With r²SCAN+rVV10, we obtain for a surface Ti atom (bonded to 5 N, and to C of the adsorbate; 0.1 Å above the adsorbate-free surface's top heavy atom) beside the adsorbed product of the step GaEt3 → GaEt2* + Et* on bare TiN(100) (coverage 0.86 per nm²) (remark: the product may have lower forms) a distance from Ti to its nearest bonded N neighbour of 2.10 angstrom, a maximum Ti–N bond length of 2.25 angstrom and a distance from surface Ti to the bonded C atom of the adsorbate of 2.20 angstrom.